DFT results

With r²SCAN, we obtain for calcium incorporated on the strontium sublattice (site 1 of 2) in tetragonal Sr8AsP5 (I-4) (12.5% Ca doping) a density of states within about 0.4 eV of the Fermi level of 0.832 states/eV per atom.
Calculations on InGa2AlN2P2 (P1) with r²SCAN yield a density of states within about 0.4 eV of the Fermi level of 0.049 states/eV per atom and an energy of mixing from In3AlN2P2 and Ga3AlN2P2 in the Cm structure of 46.65 meV/atom.